Within hybrid DFT (HSE06), monoclinic Ni3Au2CuSn2 (Pm) (remark: doubtful: it includes the strain energy of another functional's geometry) is found to have a formation energy of 0.0 eV/atom.
Within BLYP, cubic Ta6PtAl (Pm-3) (lattice parameters set to V6PtAl values) is found to have a density of states within about 0.2 eV of the Fermi level of 1.099 states/eV per atom.
Within PET-OMat-S (machine-learned potential), rhombohedral Ta6Pd7 (R-3m) is found to have an elastic constant C44 of 45.12 GPa, a Poisson's ratio (Hill average) of 0.348, a longitudinal speed of sound in a polycrystal of 4.509 km/s, a transverse speed of sound in a polycrystal of 2.176 km/s and an elastic Debye temperature of 285.5 K.
monoclinic Ba3Sr3Pb2SbGe3 (C2) (+2% biaxial (010) strain at constant perpendicular cell length) was studied in DFT (PBEsol), where its density of states within about 0.4 eV of the Fermi level equals 0.558 states/eV per atom, its energy relative to the unstrained cell equals 6.792 meV/atom and its mean in-plane stress, positive in tension equals 1.531 GPa.
Within SevenNet-l3i5 (machine-learned potential), tetragonal Sc2AgGa2 (P4/mbm) is found to have an elastic constant C44 of 38.20 GPa, a Poisson's ratio (Hill average) of 0.338, a longitudinal speed of sound in a polycrystal of 4.536 km/s, a transverse speed of sound in a polycrystal of 2.246 km/s and an elastic Debye temperature of 279.6 K.
rhombohedral NaBi2TaO6 (R3) (ordered R3 structure with 50% unlike-atom pairs) was studied in DFT (PBEsol) (remark: doubtful), where its hole mass (harmonic mean over directions) equals 2.902 m_e.
Within BLYP, Ba2Ir3Pt (Cm) is found to have a density of states within about 0.4 eV of the Fermi level of 0.898 states/eV per atom.
orthorhombic YAuSnS3 (Cmcm) ((001) plane strained biaxially by -0.75%) was studied in SCAN, where its theoretical smallest direct gap equals 1.060 eV.
Within DFT (r2SCAN), Sc5PSe4 (I4/m) (at 8 GPa) is found to have a density of states within about 0.2 eV of the Fermi level of 0.452 states/eV per atom.
Within PET-OMAD-S (machine-learned potential), rhombohedral Mo6Ni7 (R-3m) (uniaxially strained by +1% along [1-100]) is found to have an energy relative to the unstrained cell of 0.964 meV/atom and a uniaxial stress, positive in tension of 2.548 GPa.
orthorhombic ordered Ta3Te1.5S0.5 (Amm2) was studied in rev-vdW-DF2, where its volume equals 22 Å³/atom.
tetragonal CrRh2Ni9 (P4/mmm) was studied in DFT (LDA), where its net magnetic moment equals 0.2 μB/atom.